{"formula": "amorphous SiO2 surface with a coverage of 4.1 OH/nm²", "case": "etch step (*O)2SiF2 + HF(g) + MeOH(g) → (*O)SiF3 + *OH + CH3OH(g) (HF breaking the Si-O back bond, with MeOH as the proton's relay; once the site has reacted with 1 HF), at the Si that starts bonded to F at 1.57, F at 1.58, O at 1.60 and O at 1.61 Å, whose 1.61 Å bond breaks, 1.45 nm² cell", "xc": "HSE06-D3(BJ)//r2SCAN+rVV10", "remark": "one patch of a glass that a learned potential made; one site of one small amorphous model; the surface is metastable, as it has a lower form", "calculated initial thin-slab band gap including surface states [eV]": 7.42, "slab valence band maximum (VBM) including surface states, relative to vacuum, before reaction [eV]": -8.96, "lowest unoccupied level of the slab relative to the vacuum level before reaction [eV]": -1.54, "calculated thin-slab band gap including surface states after the reaction step and removal of any gaseous product [eV]": 7.51, "highest occupied energy level of the slab relative to vacuum after the reaction step and removal of any gaseous product [eV]": -9.12, "E_LUMO of the reacted slab (E_vac = 0, any gas product removed) [eV]": -1.62}
{"formula": "I-terminated Si(100)-(2×1) (one I per dimer atom)", "case": "etch step (*Si)2(*SiI)SiI + I2(g) → (*Si)(*SiI)SiI2 + *SiI (I2 breaking the Si-Si back bond), 1.18 nm² cell", "xc": "HSE06-D3(BJ)//r2SCAN+rVV10", "remark": "a ligand bridges two atoms, which the equation doesn't show; includes the strain of a crowded layer; its k-points omit Γ, so the gap may be too wide", "calculated thin-slab band gap including surface states with the products adsorbed [eV]": 1.50}